## parallel bilayer of Bi2Se3 on InSe with its upper layer shifted 5/6 of the cell's long diagonal from AbbA AbCaB stacking, sites lettered from the bottom, anions in capitals, strained to a common lattice, AbbA BcAbC is at 1/3
r2SCAN+rVV10 results
remark: not checked against measurements
energy relative to AbbA BcAbC stacking: 61.21 meV per unit cell
interlayer spacing between the facing atomic planes: 3.457 Å
electrostatic potential step (vacuum above minus below): -20.6 mV